DFT results

Crystal & Symmetry & Theory & Result \\
\hline
YZrCu4 & P4/mmm & r2SCAN & mean Bader charge (Y) 1.51 e; mean Bader charge (Zr) 1.41 e; mean Bader charge (Cu) -0.73 e \\
Cl8 Cr1 K3 Rb3 & C2/m & r2SCAN+U+rVV10 & energy above hull 45 meV/atom; density 2.38 g/cm³ \\
Ag1 Al2 La3 & P4/mmm & r2SCAN & wavelength (dip in reflectance) 550 nm; reflectance (dip in reflectance) 58 % \\
Mn4Rh8Ga3Ge & R-3m & r2SCAN & states at the Fermi level per eV per atom of its element (Mn 3d) 0.30; states at the Fermi level per eV per atom of its element (Rh 4d) 0.23; states at the Fermi level per eV per atom of its element (Ga 4s) 0.017; states at the Fermi level per eV per atom of its element (Ga 4p) 0.11; states at the Fermi level per eV per atom of its element (Ge 4s) 0.016; states at the Fermi level per eV per atom of its element (Ge 4p) 0.11 \\
Cs4AgAuAs2 & C2/m & r2SCAN+rVV10 & mean Bader basin volume (Cs) 37.1 Å³; mean Bader basin volume (Ag) 28.7 Å³; mean Bader basin volume (Au) 32.6 Å³; mean Bader basin volume (As) 36.3 Å³ \\
SrPdIO6 & C2 & HSE06 & theoretical least direct gap 2.50 eV \\
Pd2 Rh1 Y6 & Immm & r2SCAN & states at the Fermi level 0.73 per eV per atom \\
Ge1 Pd1 Pt1 & P$\bar{6}$2m & r2SCAN & bulk modulus 188 GPa \\